Formula  System  Theory  Remark  net per-cycle Ru growth at 300 °C [atoms/nm²]
thermal ALD of Ru on Ru(0001) from Ru(CH2CHCHCH2)(PhEt), then chd  doses: 10 Pa for 2 s then 100 Pa for 10 s, with 5 s purges, PhEt: ethylbenzene, chd: 1,3-cyclohexadiene  a mean-field microkinetic model on optB88-vdW//rev-vdW-DF2 (worse than guessing on published processes)  this model missed its lab check; the precursor already loosens a ligand as it lands; the model has no sink for the precursor's carbon, so any that stays limits growth; no growth of Ru, with solid C favoured; that may be false, as this functional puts deposition too far uphill  0.018